Calculations on the reaction F* + HfCl4 → Cl* + HfFCl3 at a full inhibitor layer of aniline (bound by aniline → aniline*; 3.3 per nm²), less one molecule per cell, on amorphous HfO2 surface with 6.7 F atoms per nm² (1.19 nm² cell, gas at 10 Pa) with transition-state theory on rev-vdW-DF2//r²SCAN+rVV10 (remark: not checked against measurements; one patch of a glass that a learned potential made; the slab has a lower form; with estimated vibrations) yield an Arrhenius activation energy Ea with the adsorbed state as initial state, T = 250 °C of 0.08 eV, a lg(k/s⁻¹) for the reaction starting from the adsorbed state, 250 °C of 12.4, a lg(k_rev/s⁻¹), T = 250 °C of 4.7, an Arrhenius activation energy of the gaseous product's desorption step, 250 °C of 1.60 eV, a log10 k_des (k_des in s⁻¹) for the gaseous product at 250 °C of 2.8 and a log10 of the fraction of impinging molecules that react at 250 °C of 0.0.